First-principles data

When PbSb2Te4 in R-3m (+1.5% biaxial strain parallel to (0001)) is calculated with rev-vdW-DF2, the total energy per atom referenced to zero strain is 2.867 meV per atom and the half-trace of the in-plane stress tensor (compression negative) is 0.908 GPa.
We ran LDA on Hg2AsCl in R3m and found that its E_f is -0.17 eV per atom.
When ZnSnF6 in Pm (-1.5% biaxial strain in the (100) plane) is calculated with PBE0@PBE, the calculated energy band gap is 4.81 eV.
We ran PBEsol on BaZrIr6Si4 in P6/mmm and found that its DOS near EF (about ±0.4 eV) is 0.370 states/eV per atom.